DFT-r2SCAN gives BaH₄I₂O₁₀·2H₂O (#15) a shear modulus of 17.8 GPa, a Young's modulus of 46.9 GPa, a Poisson ratio of 0.32, a density of 4.09 g/cm³, a hydrostatic bulk modulus of 42.9 GPa and a universal anisotropy index of 2.3.

DFT-r2SCAN gives Sr₂AuGe₂ (#12) a shear modulus of 29.2 GPa, a Young's modulus of 72.6 GPa, a Poisson ratio of 0.24, a density of 6.46 g/cm³, a hydrostatic bulk modulus of 44.2 GPa and a universal anisotropy index of 0.72.

DFT-r2SCAN predicts that La2Rh4Ge3As (P-4m2) has a shear modulus of 53.0 GPa, a Young's modulus of 141 GPa, a Poisson ratio of 0.33, a density of 8.75 g/cm³, a hydrostatic bulk modulus of 140 GPa and a universal anisotropy index of 0.13.

DFT-r2SCAN gives SrLa₅Mg₆ (#71) a shear modulus of 19.0 GPa, a Young's modulus of 47.3 GPa, a Poisson ratio of 0.24, a density of 3.97 g/cm³, a hydrostatic bulk modulus of 30.7 GPa and a universal anisotropy index of 2.9.

DFT-r2SCAN gives Ti3Ge (I4/mmm) a shear modulus of 67.2 GPa, a Young's modulus of 170 GPa, a Poisson ratio of 0.26, a density of 5.55 g/cm³, a hydrostatic bulk modulus of 120 GPa and a universal anisotropy index of 1.8.

r²SCAN+U predicts that SrCo(PO₄)₂ (#12) has a shear modulus of 58.2 GPa, a Young's modulus of 142 GPa, a Poisson ratio of 0.22, a density of 3.91 g/cm³, a hydrostatic bulk modulus of 76.4 GPa and a universal anisotropy index of 0.62.

DFT-r2SCAN predicts that CrAu₃ (#139) has a shear modulus of 42.1 GPa, a Young's modulus of 115 GPa, a Poisson ratio of 0.36, a density of 15.7 g/cm³, a hydrostatic bulk modulus of 141 GPa and a universal anisotropy index of 0.71.

DFT-r2SCAN predicts that Ga₃O₃N (#174) has a shear modulus of 45.8 GPa, a Young's modulus of 125 GPa, a Poisson ratio of 0.36, a density of 4.98 g/cm³, a hydrostatic bulk modulus of 149 GPa and a universal anisotropy index of 0.65.